- monoclinic hafnium(IV) oxide (space group P2₁/c, no. 14), Y–S complex (Y_Hf–S_O): HSE06 (remark: the host may rearrange around S_O–Y_Hf(+5); S_O–Y_Hf(+5) may not be converged; a level of S_O–Y_Hf may be missing) net spin moment (charge +5) 0 μB